Relaxed structures from a DFT study of Au on Si's site in SiC (P63mc); 4H polytype, on the hexagonal site of Si

They can include metastable forms, forms that only their symmetry keeps from distorting, and reference structures, such as a clean host or a free molecule. Many lattices were held, and may come from another functional. Learned potentials proposed many of the starting structures, and made any amorphous part.

A supercell with the defect (1 Au, 80 C and 79 Si atoms, charge -2, net moment 1 μB), relaxed in HSE06:
160
Lattice="-6.1558 10.6622 0 7.6948 -2.6655 -10.0772 -12.3116 -5.3311 0" pbc="T T T"
Si -4.606 2.668 -10.051
Si -3.07 5.308 -10.051
Si -1.549 2.677 -10.045
C -6.158 -5.33 -8.193
C -3.075 -5.331 -8.194
C -7.695 -2.667 -8.19
C -4.615 -2.661 -8.194
C -1.535 -2.663 -8.195
C 1.54 -2.664 -8.188
C 4.615 -2.668 -8.195
C -9.236 0 -8.186
C -6.166 0 -8.195
C -3.074 0.007 -8.198
C 0.002 0.001 -8.186
C 3.071 0.002 -8.198
C -10.776 2.666 -8.189
C -7.701 2.659 -8.194
C 1.543 2.664 -8.182
C -6.149 5.332 -8.198
C 0 5.332 -8.185
C -4.643 2.65 -8.148
C -1.512 2.654 -8.144
C -3.076 5.355 -8.149
Si -4.619 -6.218 -7.554
Si -6.155 -3.554 -7.555
Si -3.075 -3.551 -7.563
Si 0.001 -3.558 -7.561
Si -7.696 -0.891 -7.557
Si -4.618 -0.874 -7.573
Si -1.542 -0.885 -7.561
Si 1.535 -0.891 -7.559
Si 4.606 -0.894 -7.57
Si -9.237 1.779 -7.556
Si -3.078 1.783 -7.552
Si 3.08 1.775 -7.557
Si -7.685 4.437 -7.571
Si -4.614 4.438 -7.553
Si 1.536 4.442 -7.556
Si -0.004 7.11 -7.557
Si -6.167 1.771 -7.543
Si 0.008 1.773 -7.537
Si -1.541 4.442 -7.549
Si -3.079 7.113 -7.541
C -7.72 -6.231 -5.704
C -9.233 -3.557 -5.662
C -6.158 -3.553 -5.671
C -3.072 -3.548 -5.681
C -10.773 -0.889 -5.659
C -7.698 -0.891 -5.662
C -4.62 -0.864 -5.702
C -1.543 -0.886 -5.664
C 1.529 -0.89 -5.664
C -12.315 1.781 -5.66
C -9.239 1.779 -5.661
C -6.168 1.773 -5.651
C -3.075 1.781 -5.655
C -10.776 4.445 -5.669
C -7.68 4.433 -5.697
C -4.616 4.442 -5.656
C -1.535 4.446 -5.652
C -6.158 7.107 -5.665
C -3.083 7.111 -5.65
C 0.008 1.773 -5.644
Si -4.611 -2.651 -5.056
Si -9.223 5.336 -5.051
Si -6.176 -5.338 -5.03
Si -10.766 -2.666 -5.032
Si -7.686 -2.671 -5.035
Si -1.543 -2.666 -5.038
Si -12.31 0.007 -5.034
Si -9.231 0.003 -5.037
Si -6.153 -0.003 -5.039
Si -3.083 0.004 -5.037
Si -0.004 -0.003 -5.032
Si 3.075 -0.007 -5.038
Si -10.775 2.679 -5.033
Si -7.698 2.673 -5.038
Si -4.621 2.664 -5.039
Si -1.535 2.669 -5.035
Si -6.157 5.328 -5.037
Si -3.078 5.332 -5.035
Si -4.622 7.997 -5.035
Si -1.546 8.004 -5.033
C -4.581 -2.442 -3.255
C -12.545 5.196 -3.244
C -9.024 5.252 -3.247
C -7.684 8.004 -3.152
C -9.285 -5.331 -3.149
C -10.771 -2.663 -3.144
C -7.694 -2.673 -3.149
C -12.303 0.004 -3.146
C -9.233 0.001 -3.147
C -6.163 0.01 -3.149
C -3.059 0.035 -3.147
C -0.014 0.002 -3.144
C -13.874 2.625 -3.145
C -10.778 2.674 -3.147
C -7.689 2.657 -3.148
C -4.617 2.663 -3.147
C -1.529 2.678 -3.145
C -6.117 5.335 -3.146
C -3.071 5.317 -3.146
C -4.621 7.995 -3.146
Si -7.71 -4.471 -2.529
Si -10.789 -4.445 -2.521
Si -12.304 -1.768 -2.519
Si -9.222 -1.78 -2.521
Si -6.138 -1.785 -2.526
Si -3.071 -1.764 -2.527
Si -13.855 0.875 -2.521
Si -10.768 0.903 -2.522
Si -7.691 0.891 -2.521
Si -4.614 0.885 -2.524
Si -1.539 0.904 -2.52
Si -3.078 3.55 -2.521
Si -15.392 3.552 -2.527
Si -12.342 3.56 -2.527
Si -9.232 3.574 -2.521
Si -6.154 3.56 -2.524
Au -10.799 6.212 -2.526
Si -7.676 6.223 -2.522
Si -4.601 6.217 -2.52
Si -6.159 8.886 -2.52
C -10.776 -4.442 -0.623
C -12.308 -1.774 -0.624
C -9.228 -1.777 -0.624
C -6.144 -1.783 -0.625
C -13.85 0.884 -0.623
C -10.768 0.893 -0.625
C -7.69 0.889 -0.623
C -4.616 0.888 -0.625
C -1.538 0.892 -0.622
C -15.393 3.552 -0.628
C -12.319 3.553 -0.622
C -9.229 3.563 -0.622
C -6.155 3.556 -0.625
C -3.078 3.552 -0.624
C -13.853 6.211 -0.623
C -7.69 6.219 -0.619
C -4.612 6.219 -0.621
C -9.233 8.884 -0.625
C -6.156 8.885 -0.621
C -10.771 6.212 -0.358
Si -10.769 -2.666 -0.004
Si -7.681 -2.675 -0.013
Si -12.308 0.003 -0.003
Si -9.23 0.001 -0.006
Si -6.152 -0.011 -0.006
Si -3.08 -0.01 -0.006
Si -0.002 -0.001 -0.001
Si -13.851 2.669 -0.008
Si -10.773 2.681 -0.012
Si -7.699 2.67 -0.004
Si -4.622 2.664 -0.007
Si -1.537 2.666 -0.001
Si -15.386 5.329 -0.007
Si -6.16 5.333 -0.001
Si -3.077 5.329 -0.001
Si -7.703 7.992 -0.005
Si -4.617 7.997 -0.003
